DFT results

[TM] IIn3STe [P3m1], fixed In3TeSeS cell (remark: doubtful): N(E) within ~0.2 eV of EF = 0.403 states/eV per atom
[HSEsol] AlCu4Ti [F-43m]: N(E) within ~0.2 eV of EF = 0.572 states/eV per atom
[DFT-PBEsol] epsilon-Fe2N-type CV2: N(E) within ~0.2 eV of EF = 0.533 states/eV per atom, G_VRH = 138.6 GPa, E_VRH = 354.1 GPa, C11 = 450.9 GPa, C12 = 189.3 GPa, C13 = 162.3 GPa
[r2SCAN+SOC] Pt2RhSn [P4/mmm], +2.4% [110] uniaxial strain: N(E) within ~0.2 eV of EF = 0.592 states/eV per atom, average electron speed at the Fermi level = 2.999 10⁵ m/s, strain energy per atom = 6.633 meV/atom, uniaxial stress (+ tensile, − compressive) = 5.143 GPa
[DFT-PBEsol] RhPd [P3m1]: N(E) within ~0.2 eV of EF = 1.708 states/eV per atom, average electron speed at the Fermi level = 2.780 10⁵ m/s, isotropically averaged Drude plasma energy = 6.065 eV, in-plane Drude plasma frequency = 6.526 eV, c-axis unscreened plasma energy = 5.018 eV, direction-averaged ρλ = 5.733 10⁻¹⁶ Ω m²
[hybrid DFT (HSE06)] CdLa3O [Pm-3m], +1% [110] uniaxial strain (remark: doubtful): N(E) within ~0.2 eV of EF = 0.541 states/eV per atom
[MS2] Ge2Si2Y [P-3m1]: N(E) within ~0.2 eV of EF = 0.495 states/eV per atom
[r2SCAN+D3(BJ)-ATM] Pd5Ti3 [P4/mmm], biaxially strained by +0.8% in the (110) plane: N(E) within ~0.2 eV of EF = 0.637 states/eV per atom
[hybrid DFT (HSE06)] V3Zn [Pm-3n]: N(E) within ~0.2 eV of EF = 1.077 states/eV per atom, C11 = 174.6 GPa, C12 = 185.1 GPa, C44 = -20.02 GPa
[OFR2] TiSi [P4/mmm]: N(E) within ~0.2 eV of EF = 0.501 states/eV per atom, average electron speed at the Fermi level = 4.913 10⁵ m/s
[PBEsol+SOC] AlMn2Mo [Fm-3m], biaxially strained by -3% in the (001) plane: N(E) within ~0.2 eV of EF = 0.907 states/eV per atom, maximum site-projected spin moment = 0.760 μ_B, magnitude of the largest atomic orbital magnetic moment = 0.020 μ_B
[DFT (r2SCAN)] AlFe3V2 [P4/mmm]: N(E) within ~0.2 eV of EF = 0.584 states/eV per atom, spin polarisation of the electronic states near the Fermi level = 66.31 %, maximum site-projected spin moment = 1.849 μ_B
[HSE12s+SOC] GeLaOPd [P4/nmm]: N(E) within ~0.2 eV of EF = 0.210 states/eV per atom
[DFT-PBEsol] CrCo2Al [Fm-3m], +2% biaxial strain in the (001) plane, other dimensions held: N(E) within ~0.2 eV of EF = 1.028 states/eV per atom, average electron speed at the Fermi level = 1.217 10⁵ m/s, spin polarisation of the electronic states near the Fermi level = 98.65 %, maximum site-projected spin moment = 1.496 μ_B, strain energy per atom = 12.77 meV/atom, mean in-plane stress σ∥ (positive = tensile) = 8.666 GPa
[AM05] CMgTiZr2 [P4/mmm]: N(E) within ~0.2 eV of EF = 0.630 states/eV per atom
[r2SCAN-L] Cu2Hg2MgSr [P-3m1]: N(E) within ~0.2 eV of EF = 0.420 states/eV per atom